* transition state of the gas-phase ligand exchange RhCl₃ + SiH₃N(CH₃)₂ → Rh(N(CH₃)₂)Cl₂ + SiH₃Cl, triplet pathway: ωB97X-D3(BJ) r(Si–Cl) for the bond being formed 2.16 Å, Mayer bond order (MBO) of the Si–Cl bond being formed 0.85
* gas-phase reaction of SiHCl₃ and Si(CH₃)₃(N(CH₃)₂) yielding SiHCl₂N(CH₃)₂ and SiCl(CH₃)₃: ωB97X-D3(BJ) d(Si-Cl) for the reacting bond of reactant 1 2.03 Å, first-reactant Mayer bond order for the Si–Cl bond that undergoes reaction 1.22, q_Hirshfeld(Si) in the first reactant 0.35 e, Si–N bond length (reacting bond, second reactant) 1.74 Å, Si–N Mayer bond order in the second reactant (reacting bond) 1.07, Hirshfeld charge of the silicon atom in the second reactant 0.41 e